Task: estimate the r²SCAN+rVV10 result for a surface O atom (bonded to 2 Ga; accepting an H bond from N, accepting an H bond from O; 1.7 Å below the adsorbate-free surface's top heavy atom) beside reacted HfCp(NMe2)3 (turned into C11H25HfN3 (with H2 from the slab, on O)) on hydroxylated β-Ga2O3(010) surface with 5.8 terminal and 5.8 bridging OH groups per nm² (surface concentration Γ = 0.73 nm⁻²) (remark: other products may be lower).
Answer: shortest bond length O-Ga 1.81 Å, longest bond length O-Ga 1.84 Å, hydrogen-bond length from H to its acceptor (accepted from O) 1.85 Å and hydrogen-bond length from H to its acceptor (accepted from N) 2.00 Å